Calculated properties

dehydrated a-SiO2 surface carrying free OH groups (1.4 per nm²) alongside strained, exposed Si atoms, C atom (in C5H7O2; bonded to 3 H and C; C-C 1.49 Å) of reacted acetylacetone (enol) (split into C5H7O2 (on Si) and H (on O)), adsorbate coverage of 0.69 per nm² / r2SCAN ΔSCF on r2SCAN+rVV10 geometries (remark: its lab check passed, but had no case like this; one small patch, and a learned potential made the glass; the surface is metastable, as it has a lower form; other products may be lower) / C 1s core-electron binding energy (CEBE) from the adsorbate-free substrate's vacuum level on a scale anchored to one measured line 291.09 eV